Calculations on aqueous-phase [Cu(C2H3N)(H2O)5]2+ (octahedral, doublet, ligand bound by 1 N; ligand, in any protonation state: acetonitrile) with B3LYP-D4/C-PCM with no outer waters yield an O–H bond length of the H with the most positive partial charge of 0.973 Å, a zero-point energy of 442.7 kJ/mol and a coordination number of copper of 6.